(21-31) twin in hcp Ru doped with S at the boundary (0.93 nm² per solute atom) was studied in DFT (r2SCAN) (remark: not checked against measurements; the host has moments that may be an artifact), where its free-surface segregation energy from a substitutional site in bulk Ru (negative if bound) (solute left where the cleavage finds it) equals -4.92 eV.

Ag at the Ru(0001)/Ta-terminated WC-type TaN(0001) coincidence interface (Γ = 1/1.01 atoms/nm², 16:13 interface supercell, twisted by 13.9°, TaN lattice strained 2.2% and 2.2%) was studied in DFT (r2SCAN) (remark: not checked against measurements; an idealized interface, with no sites tried inside the TaN; the host has moments that may be an artifact; the conductor would break within itself first), where its free-surface segregation energy from a substitutional site in bulk Ru (negative if bound) (solute on the TaN fracture surface) equals -2.47 eV.

Within DFT (r2SCAN), Ge at the Ru(0001)/TiN(111) coincidence interface with Ti-terminated TiN (Γ = 1/1.01 atoms/nm², 16:13 interface supercell, twisted by 13.9°, TiN lattice strained 0.3% and 0.3%) (remark: not checked against measurements; an idealized interface, with no sites tried inside the TiN; the conductor would break within itself first) is found to have a free-surface segregation energy from a substitutional site in bulk Ru (negative if bound) (solute on the Ru fracture surface) of -1.67 eV.